Simulation summary

1. AlBIn₂N₄ (Pm): DFT-r2SCAN volume 11.5 Å³ per atom
2. Al₂GaP₃ (P3m1): DFT-r2SCAN energy of formation -0.67 eV per atom